Calculated properties

According to r²SCAN, an O atom (bonded to 2 In and 2 Ga; 3.58 Å from the defect) at an O vacancy holding two H (charge +2; as one H on metal and a hydroxyl; the missing O was bonded to 4 In; nearest metals In at 2.1 Å, In at 2.2 Å, In at 2.5 Å, In at 2.6 Å and Ga at 3.6 Å) in amorphous In-Ga mixed oxide with a molar In-to-Ga ratio of 2:1 (remark: not checked against measurements; a learned potential made the glass; without the cell's charged background, about 0.2 eV higher per unit of positive charge; with the core hole its sign may differ) has an initial-state chemical shift of the O 1s binding energy from its mean in the defect-free film of 0.17 eV and an initial-state oxygen 1s core-electron binding energy minus that of the same atom without the defect of 0.12 eV.

At the GGA-PBEsol level, polar Pca2₁ HfO2 containing La on 6.25% of cation sites together with compensating O-site vacancies on 1.56% of O sites ((001) film, in-plane biaxial strain -3%, a single quasi-random Hf30La2O63 configuration, best (lowest) unconstrained path found for reversing P in 32 f.u.) (remark: not checked against measurements; the path passes a structure below both polar states) shows a polarisation switching barrier of 25.8 meV per formula unit.

At the r²SCAN level, an O atom (bonded to 2 In and 2 Zn; 2.64 Å from the defect) at an O vacancy (charge +2; the missing O was bonded to 1 In and 3 Zn; nearest metals In at 1.9 Å, Zn at 2.2 Å, Zn at 2.6 Å, Zn at 3.0 Å and Zn at 3.3 Å) in amorphous In-Zn mixed oxide with a molar In-to-Zn ratio of 1:1 (remark: such values missed their lab check; a learned potential made the glass; includes a lasting rearrangement of the glass; the sign means little, as η is near 1) shows a nuclear quadrupole coupling constant C_Q of ¹⁷O of -1.98 MHz and an EFG asymmetry parameter η of 0.93.

At the LAK on r2SCAN geometries level, an O atom (bonded to 2 Ga and 1 Zn at 1.81 to 1.97 Å) in amorphous In-Ga-Zn-O (In:Ga:Zn = 1:3:6) (defect-free, melt-quenched sample 7) (remark: such values missed their lab check; a learned potential made the glass) shows a nuclear quadrupole coupling constant C_Q of ¹⁷O of 4.25 MHz.

At the ωB97M-V/SMD//B3LYP-D4 level, the intermediate in the aqueous oxidation of the Si-C bond of Si(OH)2F-CH3 (a cluster model of a low-k organosilicate) by H2O2 (3 further explicit waters, etchant at 1 mol/L, multistep oxidation; at this point: adduct) shows a WBI of the Si–C bond to the leaving group of 0.76, an IAO atomic charge at the Si centre of 1.82 e and a leaving C atom charge (IAO) of -0.93 e.

At the r2SCAN+rVV10 level, the etch step *AsH2 + *AsH → *As + AsH3(g) (AsH3 forming from AsH2 and a neighbouring AsH; once the site has reacted with 3 HCl) on bare GaAs(110) (1.35 nm² cell) (remark: not checked against measurements; a better way to the gas may need less; the product's form varies between like surfaces) shows an energy required to desorb the volatile reaction product of 0.83 eV.

At the transition-state theory with Eckart tunneling on PW6B95-D3(BJ)//ωB97X-D3(BJ) level, the gas-phase abstraction ScCp2Cl + SiCl3 → ScCp2 + SiCl4 (remark: not checked against measurements; in ωB97M-V at 300 °C it's limited by the products' separation, so only an upper bound; overstated, as the saddle lies below the reactants) shows a log₁₀ of the rate coefficient in cm³ molecule⁻¹ s⁻¹ at 100 °C in the high-pressure limit of -15.5, a log₁₀ of the rate coefficient in cm³ molecule⁻¹ s⁻¹ at 200 °C in the high-pressure limit of -14.5, a log₁₀ of the rate coefficient in cm³ molecule⁻¹ s⁻¹ at 300 °C in the high-pressure limit of -13.8 and a log₁₀ of the rate coefficient in cm³ molecule⁻¹ s⁻¹ at 400 °C in the high-pressure limit of -13.4.

At the r2SCAN+rVV10 level, a substrate-free GeO2 film (tetragonal rutile, P42/mnm) with (100) orientation and 6 layers of cations (cell: 2×2, cell area: 51 Å², H2O uptake: 3 per face per cell) (remark: not checked against measurements; sensitive to the arrangement of H) shows a vacuum-level difference ΔE_vac between the two sides (absolute value) of 0.00 eV and a change in ionization potential relative to the bare film (from the bulk VBM, averaged over both surfaces) of -1.86 eV.

At the r²SCAN level, a free-standing (111) nanofilm (thickness 2.99 nm) of HfN [#225] (23-layer slab, Hf-terminated on both sides) (remark: a slightly lower magnetic state may exist) shows an electronic density of states at the Fermi energy, N(E_F) of 0.432 states/(eV atom).

At the HSE level, interstitial H near the interface of SiO2 on Ge(001) (7.2 Å into the Ge from interface 2, bonded to 2 Ge at charge +1, bonded to 1 Ge at charge -1) (remark: one site in one model; this method missed its lab check) shows an E_t − E_v (+1/-1), Ge of 0.36 eV, an E_C − E_t (+1/-1, Ge) of 0.30 eV, an E(+1/-1) − E_V, with E_V of amorphous SiO2 of 4.11 eV and a trap level (+1/-1) below E_C of a-SiO2 of 3.36 eV.

According to HSE06+D3(BJ)//r2SCAN+rVV10, Fe_6 cluster on the clean AlN(10-10) surface (no reaction with the surface) (remark: the same calculation in r2SCAN+rVV10 missed its lab check; a larger cell may hold a lower, longer shape; the program warned about an electronic state; the flat form isn't level) has an E(heaped or upright) − E(flat-lying) of 0.15 eV.

According to harmonic transition-state theory on optB88-vdW//rev-vdW-DF2, the step CHCHCHC* → CHCHC* + CH* on the θ phase of CuAl2, (101) facet, Al/Cu-terminated (remark: the same calculation in rev-vdW-DF2 missed its lab check on barriers) has a log10 k_fwd (s⁻¹) at 200 °C of -2.0, a log10 k_fwd (s⁻¹) at 300 °C of 0.6, a log10 k_fwd (s⁻¹) at 400 °C of 2.4 and a log10 of the reverse rate constant in s⁻¹ at 300 °C, per site at unit coverages of 2.9.

According to binary-encounter-Bethe (BEB) theory on G0W0 levels//ωB97X-D3(BJ), gaseous Y(OH)(OiPr)2 (name: hydroxodiisopropoxoyttrium) (remark: not checked against measurements) has a maximum total ionisation cross section by electron impact of 28.5 Å² and a peak position of the electron-impact ionization cross section of 78 eV.

According to HSE06 on r2SCAN geometries, an O atom (bonded to 2 In and 1 Ga; 2.75 Å from the defect) at an O vacancy holding one H (charge -1; as H on metal; the missing O was bonded to 1 In and 2 Ga; nearest metals In at 1.7 Å, Ga at 1.9 Å, Ga at 1.9 Å, Ga at 3.2 Å and Ga at 3.6 Å) in amorphous In-Ga-Zn-O (In:Ga:Zn = 1:4:1) (remark: such values missed their lab check; a learned potential made the glass; metals trap two of the electrons, and in HSE06 such forms are almost never as stable as charge +1) has a nuclear quadrupole coupling constant C_Q of ¹⁷O of 6.38 MHz.

According to r2SCAN ΔSCF, a Ga atom (neighbours O at 1.83, 1.83 and 1.94 Å; H at 1.60 Å; nearest metal Zn at 2.80 Å; 1.6 Å from the defect) at an O vacancy holding one H (charge +1; as H on metal; the missing O was bonded to 2 Ga and 2 Zn; nearest metals Ga at 2.2 Å, Zn at 2.4 Å, Ga at 2.4 Å, Zn at 2.6 Å and Ga at 3.5 Å) in amorphous Ga-Zn oxide (Ga:Zn = 2:1) (remark: not checked against measurements; a learned potential made the glass; without the cell's charged background, about 0.2 eV higher per unit of positive charge) has a Ga 2p core-level binding energy shift relative to the Ga average in the defect-free film of 0.00 eV.

At the ωB97X-D3(BJ) level, the reactant complex of the gas-phase oxidative addition Rh(EtCp) + HI → RhH(EtCp)I (triplet) shows a length of the I–H bond that is cleaved in the reaction of 1.62 Å, a bond order (Mayer) of the I–H bond broken on going from reactants to products of 0.94, a separation of the rhodium and iodine atoms between which the reaction forms a bond of 2.59 Å, a Mayer bond order of the Rh–I bond formed in the reaction of 0.57, a separation of the rhodium and hydrogen atoms between which the reaction forms a bond of 3.47 Å and a Mayer bond order of the Rh–H bond formed in the reaction of 0.02.

At the GGA-PBEsol level, the band of the scissor of CH2 bonded to C and O (3 modes per cell) at the reacting site after the step O-H* + Si(OEt)4 → O-Si(OEt)3* + EtOH on amorphous InGaZnO4 surface carrying 6.9 × 10¹⁴ OH/cm² (cell area 1.2 nm²) (remark: such values missed their lab check in r2SCAN+rVV10; one small patch, and a learned potential made the glass; the product may have lower forms) shows a harmonic vibrational frequency (intensity-weighted average) of 1440 1/cm.

At the r²SCAN level, an O atom (bonded to 1 Ga and 2 Zn; 3.18 Å from the defect) at an O vacancy holding one H (charge -1; as H on metal; the missing O was bonded to 5 Zn; nearest metals Zn at 2.0 Å, Zn at 2.0 Å, Zn at 2.2 Å, Zn at 2.4 Å and Zn at 2.5 Å) in amorphous Ga-Zn oxide (Ga:Zn = 1:5) (remark: not checked against measurements; a learned potential made the glass; it may ionize in a larger cell; metals trap two of the electrons, and in HSE06 such forms are almost never as stable as charge +1; without the cell's charged background, about 0.2 eV higher per unit of positive charge; with the core hole its sign may differ) shows an initial-state chemical shift of the O 1s binding energy from its mean in the defect-free film of -0.24 eV and an initial-state oxygen 1s core-electron binding energy minus that of the same atom without the defect of 0.02 eV.

At the harmonic transition-state theory on optB88-vdW//rev-vdW-DF2 level, SiH3CH3(a) → CH3(a) + SiH3(a) on Si-terminated NiSi2(111) with 5.2 adsorbed CH2CHCH2 per nm² (surface cell area 1.15 nm²) (remark: the same calculation in rev-vdW-DF2 missed its lab check on clean surfaces' barriers; the surface itself rearranges; the layer has a lower arrangement that the search missed; the barrier may be too high, as the path starts above the reactants' lowest state; the layer rearranges into a higher form than its reference, and a lower one may exist; the search may have missed a lower arrangement of the layer) shows a log10 k_fwd (s⁻¹) at 200 °C of -26.9, a log10 k_fwd (s⁻¹) at 300 °C of -20.4, a log10 k_fwd (s⁻¹) at 400 °C of -15.9 and a log10 of the reverse rate constant in s⁻¹ at 300 °C, per site at unit coverages of -16.3.

According to GGA-PBEsol, the band of the Ge-H stretch of GeH bonded to three Si (one mode per cell) at the reacting site before the step Br* + H* → HBr(g) (at neighbouring atoms of two dimers in one row (Ge-Br and Ge-H)) on Si(001)-2×1 with adsorbed H on all spectator sites (cell area 2.4 nm²) (remark: not checked against measurements; rough, from few k-points) has a sum of the two in-plane components of the infrared intensity per cell of 30 km/mol.

According to r²SCAN, heavily silicon-doped BAs (F-43m, 2.3×10²¹ dopant atoms/cm³ on 6.25% of the boron sites) (periodic dopants in charge state q = 0, undoped lattice parameters from r2SCAN, w/o SOC) (remark: the same calculation in HSE06 missed its lab check) has a m*_opt (undoped host, rigid bands, same electron concentration) of 0.404 mₑ and an unscreened intraband plasma energy ħω_p of the dopant-free host with the Fermi level rigidly shifted to the same electron density of 2.79 eV.

At the ωB97M-V/SMD//B3LYP-D4 level, Ti–O bond cleavage by HF in the titanium silicate cluster model TiF3-OSi(OH)3 in aqueous solution (3 extra explicit H2O, [etchant] = 1 M, incoming ligand coordinates to the metal first) (remark: this method missed its lab check; in ωB97M-V/SMD it lies below a neighboring minimum, so is no barrier from that side; includes the metal's uptake of water; the metal may hold too few waters; forms with a further bridge, which can be much lower, were left out) shows a relative free energy of the second transition structure (H transfer) at 25 °C, with the sum of the isolated reactants set to zero of -42.8 kJ mol⁻¹.

According to PBEsol on HSE06 geometries, the F-F pair (F_O–F_O) in cubic Y2O3 [#206] (spin-1/2 center with charge +1 and roughly C1 symmetry) (remark: this charge is never the stable one) has a N↑ − N↓ summed over all F atoms of 0.17 electrons, a N↑ − N↓ summed over all O atoms of 0.31 electrons and a N↑ − N↓ summed over all Y atoms of 0.52 electrons.

According to PBEsol on rescaled r2SCAN geometries, S hopping between interstitial positions in WSi2 [#139] (remark: not checked against measurements) has a migration barrier for 3D diffusion without ZPE correction of 1.96 eV and an activation energy for three-dimensional migration including r2SCAN zero-point energy of 1.92 eV.

At the HSE06 on r2SCAN geometries level, a Zn atom (bonded to 4 O; 3.60 Å from the defect) at an O vacancy (charge 0; the missing O was bonded to 2 Ga and 2 Zn; nearest metals Zn at 1.5 Å, Ga at 1.5 Å, Zn at 2.3 Å, Ga at 2.3 Å and Ga at 3.5 Å) in amorphous In-Ga-Zn oxide (In:Ga:Zn = 1:3:2) (remark: such values missed their lab check; a learned potential made the glass; the sign means little, as η is near 1) shows a zinc-67 quadrupolar coupling C_Q of -18.7 MHz.

At the CCSD(T)//ωB97X-D3(BJ) level, the reaction ZrCl3(OAc)(g) + e⁻ → ZrCl3⁻(g) + OAc(g) (remark: not checked against measurements; a ground state's spin is unsure) shows a thermochemical threshold at 0 K of 3.99 eV.

At the HSE level, the Al-Y pair (Al_Si–Y_Zr) in zircon-type ZrSiO4 (charge -1, spin 1/2, about Cs symmetry, nucleus: Y with 8 O at 2.18 to 2.41 Å, part of the defect, 2.3 Å from the atom with the most spin) shows a spin density integrated over the atom's Voronoi cell of -0.004 electrons, a s-orbital spin population in the atom's PAW sphere of -0.001 electrons, a p-orbital spin population in the atom's PAW sphere of -0.004 electrons and a d contribution to the site's PAW-sphere spin magnetisation of -0.005 electrons.

According to PBEsol on HSE06 geometries, a Ga-for-Zr substitution in monoclinic ZrO2 (charge +2, spin 3/2, about C1 symmetry, nucleus: Ga with 5 O at 1.87 to 2.17 Å, part of the defect, 2.17 Å from the atom with the most spin) (remark: a lower, rearranged state exists; the isotropic part lacks core polarization) has an isotropic hyperfine parameter a(⁶⁹Ga) of -28.8 MHz and a b(⁶⁹Ga) (axial hf term, A∥ = a + 2b) of 0.49 MHz.

At the r2SCAN on r2SCAN+rVV10 geometries level, the reaction Si-C + H2S → Si-SH + H-C of one molecule with one Si-C bond in amorphous Si40C44H60 (SiC:H, [H] = 42 at.%) (one representative site: d(Si–C) = 1.88 Å, attacked Si neighbors 4 C, leaving C neighbors 2 H + 2 Si, ∠Si–C–X = 107°, 108°, 111° from this bond) (remark: barely checked against measurements; the glass is a bond-switching model; probably about 0.2 eV too low, to judge by coupled cluster on molecules) shows an E_TS (vs. free gas + empty glass) of 3.09 eV and an activation energy relative to the molecule's lowest-energy state next to the bond of 2.99 eV.

According to harmonic transition-state theory on RPBE//rev-vdW-DF2, the surface step Al(CH3)2Cl(ads) → Al(CH3)Cl(ads) + CH3(ads) on Al/Co-terminated CoAl(110) with a preadsorbed CO coverage of 6.6 nm⁻² (surface cell area 0.91 nm²) (remark: the saddle has no imaginary mode on a rigid slab; the layer rearranges into a higher form than its reference, and a lower one may exist; may be too fast, as any rise to the separated fragments isn't counted) has a log10 γ (reaction probability per gas-phase collision with the surface, no blocking by the layer, 300 °C) of -16.9.

At the PBEsol ΔSCF on r2SCAN+rVV10 geometries level, a C atom (bonded to H and 2 C, and to Mo of the surface; one of 2 alike) of intact adsorbed Ru(EtCp)2 on bare Mo(110) (coverage 0.89 per nm²) (remark: not checked against measurements; partly dissociated, with a bond stretched by over 18%) shows a core-level C 1s binding-energy shift (relative to C bonded to H, 2 C and Ru in gaseous Ru(EtCp)2, the lower in binding energy of 2 such, after adding the adsorbate-free surface's work function) of -1.29 eV.

According to HSE, the La-H pair (La_Hf–H_i) in HfSiO4 [#141] (charge -1, spin 1/2, about C1 symmetry, nucleus: O with 1 Si at 1.64 Å and 2 Hf at 2.12 to 2.20 Å, 2.14 Å from the atom with the most spin) (remark: this charge is never the stable one) has a ¹⁷O hyperfine coupling (A_xx + A_yy + A_zz)/3 of -26.3 MHz, a ¹⁷O dipolar hyperfine coupling T (A∥ = a_iso + 2T) of -8.16 MHz, an e²qQ/h for ¹⁷O of 2.84 MHz, an EFG asymmetry parameter η of 0.83, a spin density integrated over the atom's Voronoi cell of 0.044 electrons and a s-orbital spin population in the atom's PAW sphere of 0.003 electrons.